{"formula": "rhombohedral Hf4NbC5", "sg": "R-3m, No. 166", "case": "N_C defect (site 3 of 3), substituted fraction x = 1/20", "xc": "PBEsol", "DOS within ~0.4 eV of EF [states/eV per atom]": 0.218}